## ordered Ga₀.₅Al₀.₅N [R3̄m], 4 GPa
DD-RSH-CAM results
theoretical minimum direct energy gap: 5.039 eV